First-principles data

1. TiNbMo5 [Fmm2]: DFT-r2SCAN longest distance from Ti to its first shell of neighbours 3.296 Å
2. RuAl2 [I4/mmm], -2% strain applied along the [110] axis: DFT-r2SCAN mean transverse strain 0.478 %
3. ordered In0.5Al0.5P0.5Sb0.5 [P-4m2], using the InGaPSb cell parameters: mBEEF calculated band gap 0.80 eV
4. Sc3BiSe2 [Immm]: DFT-PBEsol density of states within about 0.2 eV of the Fermi level 0.535 states/eV per atom
5. Au2SnBi [P-3m1]: PET-OMat-S (machine-learned potential) energy relative to the P3m1 order 0.571 meV/atom
6. Zr5Ru4In [P4/mmm]: DFT-HSE06 volume 18.1 Å³ per atom
7. ZrNi8 [I4/mmm], spins alternating (001) planes: TASK calculated band gap 0.00 eV
8. LaBi2 [Cmce]: SG4 density of states within about 0.4 eV of the Fermi level 0.495 states/eV per atom
9. Al8N2AsP3Sb2 [C2]: DFT-r2SCAN hole mass (harmonic mean over directions) 0.932 m_e, median energy of the optical transitions 4.684 eV
10. CaAuAs [P-6m2], -2.4% strain applied along the [1-100] axis: DFT-PBEsol volume 22.1 Å³ per atom
11. Al3P2As [P3m1], at 2 GPa: DFT-PBEsol lattice constant a 3.887 Å, lattice constant c 9.523 Å, density 2.903 g/cm³, mean distance to the nearest neighbour 2.364 Å, shortest distance from Al to its first shell of neighbours 2.351 Å, longest distance from Al to its first shell of neighbours 2.434 Å
12. Mo2ZrSe5Te [P3m1]: rMS-RPBEl (remark: doubtful: it includes the strain energy of another functional's geometry) formation energy -0.54 eV per atom
13. K2NiF4-type Ba2SnO4: DFT-PBEsol bulk modulus 110 GPa
14. RaSrSTe [R3m], using the BaSrSTe cell parameters: r2SCAN+rVV10 electron effective mass 0.40 electron masses
15. Ca4Mn4P4CN3 [I4mm]: DFT-PBEsol volume 13.6 Å³ per atom
16. Ti4CrN5 [R-3m]: DFT-PBEsol calculated band gap 0.00 eV
17. Au5Cu3 [P4/mmm]: MACE-MPA-0 (machine-learned potential) elastic constant C44 44.74 GPa, Poisson's ratio (Hill average) 0.400, longitudinal speed of sound in a polycrystal 3.313 km/s, transverse speed of sound in a polycrystal 1.351 km/s, elastic Debye temperature 181.1 K
18. Cr2MoAg12 [I4/m]: DFT-PBEsol magnetic moment 0.53 μB per atom
19. HfRuFeGe [F-43m]: SCAN+rVV10 formation energy -0.57 eV per atom
20. Sc3VCo4 [R-3m]: SevenNet-0 (machine-learned potential) shear modulus (Hill average) 33.11 GPa, Young's modulus (Hill average) 92.56 GPa, elastic constant C11 209.5 GPa, elastic constant C12 145.0 GPa, elastic constant C13 116.3 GPa, elastic constant C33 191.6 GPa
21. ordered ZrSnS2.5Se1.5 [P3m1], at a pressure of 8 GPa: r2SCAN+rVV10 calculated smallest direct gap 1.288 eV
22. MgPbSnS3 [P3m1]: rSCAN volume 23.0 Å³ per atom
23. Ag2O [R-3m], +3.6% biaxial strain in the (0001) plane: SOGGA11 density of states within about 0.2 eV of the Fermi level 0.655 states/eV per atom, energy relative to the unstrained cell 5.228 meV/atom, mean in-plane stress, positive in tension 1.919 GPa
24. ordered LaPdAl0.5In0.5Ga2 [Pmm2]: r2SCAN+rVV10+SOC volume 20.5 Å³ per atom